Simulation summary

formula  space group  case  functional  result
triclinic BeLiBO3 (010)  P-1  thickness t = 7.9 Å  DFT-PBE  ionization potential 5.7 eV
cubic Pt3PdSc4Sb4  P-43m  -  hybrid DFT (HSE06)  calculated band gap 0.8 eV